[DFT (r2SCAN)] L12 Rh3Ti, under biaxial strain of +3.6% in the (110) plane, other dimensions fixed (remark: doubtful: the k-mesh, or the interpolation on it, may be too coarse): density of electronic states g(E) within roughly 0.2 eV on either side of the Fermi level = 0.973 states/eV per atom
[DFT (PBEsol)] Zr6TiMn [P-6m2, no. 187]: density of electronic states g(E) within roughly 0.2 eV on either side of the Fermi level = 1.127 states/eV per atom, electron spin polarization in an energy window around E_F = 20.81 %, maximum local spin moment = 3.398 μ_B
[DFT (PBEsol)] AlCu4Ir2 [C2/m, no. 12]: density of electronic states g(E) within roughly 0.2 eV on either side of the Fermi level = 0.372 states/eV per atom
[DFT (r2SCAN)] ZnPd2PtSc4 [R-3m, no. 166]: density of electronic states g(E) within roughly 0.2 eV on either side of the Fermi level = 0.653 states/eV per atom, VRH shear modulus G = 34.83 GPa, modulus of elasticity (Hill average) = 94.95 GPa, C11 = 170.6 GPa, C12 = 92.79 GPa, C13 = 83.62 GPa